Simulation summary

Task: estimate the rev-vdW-DF2 result for the reaction MoOCl4(g) + 2 SiH(CH3)3(g) → Mo(s) + 2 SiCl2(g) + CO(g) + 5/2 H2(g) + 5 CH3(g) (remark: this method missed its lab check, putting depositions too far uphill).
Answer: ΔE_rxn (electronic) 14.08 eV, ΔG_rxn (200 °C, each gas at 1 bar) 7.83 eV, ΔG_rxn (300 °C, each gas at 1 bar) 6.74 eV and ΔG_rxn (400 °C, each gas at 1 bar) 5.64 eV

Task: estimate the B2GP-PLYP-D3(BJ)//ωB97X-D3(BJ) result for the gas-phase dissociation GeCl4(py) → GeCl3(py) + Cl (py: pyridine) (remark: not checked against measurements).
Answer: bond dissociation energy D_0 3.30 eV

Q: What does r²SCAN+rVV10 give for a single Ir adatom at an A-type step on Ir(111) with Ge in every other edge site (remark: the adatom is metastable, as it's lower once it enters or rearranges the surface; the added element's arrangement is assumed)?
A: The distance to the nearest Ir atom at the step's foot is 2.48 angstrom, the Bader net atomic charge at the bottom of the step is -0.18 e and the magnitude of the Hirshfeld spin moment at the step's foot is 0.00 Bohr magnetons.

Q: What does DFT-r2SCAN give for an O atom (bonded to 4 In; to 3 In without the defect; 2.58 Å from the defect) at interstitial H (charge -1; as a hydroxyl; nearest metals In at 2.5 Å, In at 2.5 Å, In at 2.8 Å, In at 3.0 Å and In at 3.1 Å) in a-In-Ga-O (cation ratio In:Ga = 3:1) (remark: such values missed their lab check; a learned potential made the glass; it may ionize in a larger cell; metals trap two of the electrons, and in HSE06 such forms are almost never as stable as charge +1; includes a lasting rearrangement of the glass)?
A: The ¹⁷O C_Q is -2.53 MHz and the electric-field-gradient (EFG) asymmetry η is 0.41.